DFT results

1. MgBi2O6 (space group P-421m): GGA-PBEsol bulk modulus K 123 GPa
2. Zn5Se4Te (space group Immm): PET-OMat-S (machine-learned potential) atomic volume 20.4 Å3/atom
3. Be3HgS4 (space group P-43m): GGA-PBEsol electron effective mass 0.21 mₑ
4. AlBrF (space group P-1): vdW-DF calculated minimum direct energy gap 3.367 eV
5. CeY2In3 (space group P4/mmm): PET-OMat-S (machine-learned potential) minimum optical phonon frequency ω_min at the Γ point (imaginary modes negative) 57.77 cm^-1
6. MoNi4Cu (space group I422): EAM (force field) minimum optical phonon frequency ω_min at the Γ point (imaginary modes negative) -74.18 cm^-1
7. TiPt2S2Se4 (space group P-3m1): GFN1-xTB (tight binding) (remark: doubtful: it relaxed to a cell whose proportions differ from the given one's by over 8%) N(E) within ~0.2 eV of EF 1.173 states/eV per atom
8. In2CoNi9 (space group P4/mmm): GGA-PBEsol N(E) within ~0.4 eV of EF 1.154 states/eV per atom, spin polarisation in the vicinity of the Fermi level -41.95 %, largest single-site spin moment (m_max) 1.826 Bohr magnetons
9. CH2ClI (space group Pna21), P = 4 GPa: r2SCAN+D4 calculated minimum direct energy gap 3.189 eV
10. CsRbReO4 (space group I-4): CHGNet 0.3.0+D3(BJ) (machine-learned potential) minimum optical phonon frequency ω_min at the Γ point (imaginary modes negative) -27.45 cm^-1
11. ordered InP0.25Sb0.75 (space group I222): MS-B86bl N(E) within ~0.2 eV of EF 0.393 states/eV per atom
12. RuRh4Ni5 (space group P3m1), +2.25% equibiaxial strain in (0001): DFT-LDA N(E) within ~0.2 eV of EF 1.819 states/eV per atom, spin polarisation in the vicinity of the Fermi level -27.76 %, largest single-site spin moment (m_max) 0.705 Bohr magnetons